According to r²SCAN+rVV10, rhombohedral Cl6 Fr1 Pa1 [R3̄m, rhombohedral] has an ab-plane hole mass of 3.0 m_0 and a hole eff. mass (c direction) of 2.7 m_0.

According to r²SCAN, tetragonal B2 C1 N1 Pd2 Y2 [P4mm, tetragonal] has a n(C 2p) per atom summed over filled states of 3.3, a C 2p-band center vs. E_F (occupied states) of -3.16 eV, a n(N 2p) per atom summed over filled states of 4.1 and a N 2p-band center vs. E_F (occupied states) of -4.98 eV.

At the r²SCAN level, trigonal Au2 Ce1 Na1 P2 [P3̄m1, trigonal] shows a μ_0M of 0.095 T and a Fermi-level spin polarization of 11 %.

At the r²SCAN level, rhombohedral Ni3 Sn2 Zn2 [R3m, rhombohedral] shows a resistivity × MFP, worst axis of 11.4 ×10⁻¹⁶ Ω m².

At the r²SCAN+rVV10 shifted to the HSE06 gap level, triclinic C₄H₆AgN₃O₃S [P1̄, triclinic] shows a direct absorption edge (α = 1 μm⁻¹) of 4.72 eV, a computed absorption threshold measured from the band-gap energy of 0.56 eV, a direct absorption edge (α = 10 μm⁻¹) of 5.27 eV, a 589 nm absorption coefficient due to k-conserving transitions of 0.00 per μm and a photovoltaic efficiency limit of a 0.5 μm film from direct optical transitions of 0.0 %.

According to r²SCAN+U, LiMn(PO4)2 [P-1] has a hole effective mass at 11° from the normal to the ac plane of 2.2 m_0, a hole band mass in a direction inclined at 13° to [100] of 6.7 m_0 and a valence-band hole effective mass at an angle of 3° to c of 33 m_0.

According to r²SCAN+rVV10, monoclinic As1 Ba2 Bi1 Ge1 [P2₁/m, monoclinic] has an imaginary dielectric function ε_2 (interband only) at 0.5 eV of 19, an imaginary dielectric function ε_2 (interband only) at 0.75 eV of 14, an imaginary dielectric function ε_2 (interband only) at 1 eV of 11, an imaginary dielectric function ε_2 (interband only) at 1.25 eV of 8.5, an imaginary dielectric function ε_2 (interband only) at 1.5 eV of 6.2 and an imaginary dielectric function ε_2 (interband only) at 2 eV of 8.4.

According to r²SCAN, tetragonal Ag1 Ga2 Pt3 [P4/mmm, tetragonal] has a reflectance at 450 nm of 51 %, a reflectance at 550 nm of 52 %, a reflectance at 633 nm of 55 % and a reflectance at 650 nm of 56 %.

At the r²SCAN level, TiPtCu4 [F-43m] shows an elastic stiffness C11 of 299 GPa, an elastic stiffness C12 of 134 GPa and an elastic stiffness C44 of 72.6 GPa.

According to r²SCAN, orthorhombic strontium tetraborate [Pmn2₁, orthorhombic] has a mean Bader basin volume V_Bader of Sr of 15.6 Å³, a mean Bader basin volume V_Bader of B of 1.2 Å³ and a mean Bader basin volume V_Bader of O of 11.5 Å³.

According to r²SCAN, monoclinic Ag3 As2 In1 O8 [C2/m, monoclinic] has a mean Bader basin volume V_Bader of Ag of 18.7 Å³, a mean Bader basin volume V_Bader of In of 11.4 Å³, a mean Bader basin volume V_Bader of As of 7.5 Å³ and a mean Bader basin volume V_Bader of O of 13.2 Å³.

At the r²SCAN level, Ba2MgAg2 [C2/m] shows a mean Bader basin volume V_Bader of Ba of 34.1 Å³, a mean Bader basin volume V_Bader of Mg of 15.3 Å³ and a mean Bader basin volume V_Bader of Ag of 42.1 Å³.

At the r²SCAN level, monoclinic Cd2 Ge3 O8 [C2/m, monoclinic] shows an electron effective mass at 4° from the c axis of 0.26 m_0, an electron effective mass m_e* along the b direction of 0.27 m_0 and an effective mass of electrons at an angle of 4° to the normal of the (100) plane of 0.28 m_0.

According to r²SCAN+U shifted to the HSE06 gap, triclinic Cr2 Mn3 O24 P6 Sn1 [P1, triclinic] has a n(589 nm) at 21° from the a axis of 1.39, a refractive index n for 589 nm light polarised at 54° to the c axis of 1.47 and a refractive index n for 589 nm light polarised at 37° to the c axis of 2.13.

At the r²SCAN level, tetragonal Mg1 Pr1 Sn1 [I4/mmm, tetragonal] shows an intraband plasma frequency of 2.81 eV, a Fermi-surface rms average of v_F of 4.44 ×10⁵ m/s, an interconnect figure of merit ρλ of 29.5 ×10⁻¹⁶ Ω m², an ω_p,min of 2.06 eV, a plasma frequency along the direction where it is highest of 3.12 eV and a resistivity scaling figure of merit ρλ for the best axis of 25.0 ×10⁻¹⁶ Ω m².

According to HSE06, tetragonal B1 Na1 O4 Zn2 [I4̄2m, tetragonal] has a computed minimum direct band gap of 4.56 eV and a computed energy gap including spin-orbit interaction of 4.37 eV.

At the r²SCAN+rVV10 level, tetragonal Cd1 Fr1 Na1 S2 [I4̄m2, tetragonal] shows a computed minimum direct band gap of 2.05 eV, a computed energy gap including spin-orbit interaction of 2.02 eV and a computed min. direct gap (incl. SOC) of 2.02 eV.

At the r²SCAN + spin-orbit coupling level, SrMnSeO6 [P312] shows a magnetic anisotropy energy density of 0.084 MJ/m³ and a magnetic anisotropy energy (MAE) of 0.059 meV per magnetic atom.

According to r²SCAN, rhombohedral Al9 Mg2 Y1 [R3̄m, rhombohedral] has a shear modulus μ of 33.6 GPa, an E-modulus of 87.7 GPa, a Poisson's ratio ν of 0.31, a theoretical density of 2.83 g/cm^3, a modulus of hydrostatic compression of 75.5 GPa and a universal anisotropy factor A_U of 0.08.

At the r²SCAN+U+rVV10 level, trigonal Br6 K1 Li1 Mn1 [P312, trigonal] shows a mean Bader basin volume V_Bader of K of 22.1 Å³, a mean Bader basin volume V_Bader of Li of 3.6 Å³, a mean Bader basin volume V_Bader of Mn of 9.8 Å³ and a mean Bader basin volume V_Bader of Br of 38.2 Å³.

According to r²SCAN, orthorhombic Cl2 O8 Se3 Sr3 [Pnma, orthorhombic] has a cell volume per atom of 17.5 Å3/atom.

According to r²SCAN, orthorhombic Al1 Pd8 Sn2 [Immm, orthorhombic] has a Re(ε) at 633 nm of -7.6 and an optical dielectric constant (imaginary part, 633 nm) of 19.

According to r²SCAN, orthorhombic Au2 Ba1 Ga5 [Immm, orthorhombic] has a n(Ga 4p) per atom summed over filled states of 2.2 and a Ga 4p-band center vs. E_F (occupied states) of -3.75 eV.

According to r²SCAN, orthorhombic Al1 Cu1 Ta1 [Amm2, orthorhombic] has a shear modulus μ of 112 GPa, an E-modulus of 280 GPa, a Poisson's ratio ν of 0.25, a theoretical density of 10.5 g/cm^3, a modulus of hydrostatic compression of 184 GPa and a universal anisotropy factor A_U of 0.01.

According to HSE06, monoclinic Be2 F8 Sr1 Zn1 [C2/m, monoclinic] has a computed bandgap of 8.50 eV.

At the r²SCAN level, monoclinic F8 Na1 Np2 [C2/m, monoclinic] shows a N(E_F) with SOC of 0.73 per eV per atom.

According to r²SCAN+rVV10, rhombohedral Ca3 Sc3 Te8 Y1 [R3̄m, rhombohedral] has a ⟨q_Bader⟩(Ca) of 1.43 e, a ⟨q_Bader⟩(Y) of 1.81 e, a ⟨q_Bader⟩(Sc) of 1.63 e and a ⟨q_Bader⟩(Te) of -1.37 e.

According to r²SCAN, tetragonal Ag1 B2 O4 [I4̄2d, tetragonal] has a closest B–O contact distance of 1.45 angstrom and a closest Ag–O contact distance of 2.08 angstrom.

According to r²SCAN, tetragonal Au7 Ba2 Mg1 [P4̄m2, tetragonal] has an intraband plasma frequency of 4.29 eV, a Fermi-surface rms average of v_F of 6.41 ×10⁵ m/s, an interconnect figure of merit ρλ of 18.6 ×10⁻¹⁶ Ω m², an ω_p,min of 4.15 eV, a plasma frequency along the direction where it is highest of 4.36 eV and a resistivity scaling figure of merit ρλ for the best axis of 18.6 ×10⁻¹⁶ Ω m².

According to r²SCAN, HfTiMn [Imma] has an imaginary dielectric function ε_2 (interband only) at 3 eV of 13 and an imaginary dielectric function ε_2 (interband only) at 5 eV of 8.6.

At the r²SCAN level, Li2Sr4Al2Ta2ON8 [P21/c] shows an elastic stiffness C44 of 64.9 GPa, an elastic stiffness C55 of 44.7 GPa, an elastic stiffness C66 of 56.8 GPa, an elastic stiffness C15 of 24.4 GPa, an elastic stiffness C25 of 2.0 GPa and an elastic stiffness C35 of 20.7 GPa.

According to r²SCAN, orthorhombic Ge2 Hf1 Zr3 [Fmm2, orthorhombic] has an elastic stiffness C44 of 84.4 GPa, an elastic stiffness C55 of 112 GPa and an elastic stiffness C66 of 111 GPa.